Calculated properties

Crystal; Case; Method; Y 5s share of the orbital emptied by vertical ionization [%]; Y 4d share of the orbital emptied by vertical ionization [%]; Share of the orbital emptied by vertical ionization that lies outside the free atoms' occupied shells [%]; Root-mean-square radius of the orbital emptied by vertical ionization [Å]
gaseous YMe2; name: dimethylyttrium; ωB97M-V//ωB97X-D3(BJ); 60; 23; 14; 2.1